First-principles data

ZnCu2Ag (space group P4/mmm) | DFT-PBEsol | volume: 13.2 Å³ per atom
La2InTe (space group R-3m) | DFT (r2SCAN) | volume: 35.0 Å³ per atom
SiGe (space group P63mc) | GFN1-xTB (tight binding) | volume: 23.1 Å³ per atom
InSc3N3Sb (space group P3m1) | r2SCAN+rVV10 | volume: 18.8 Å³ per atom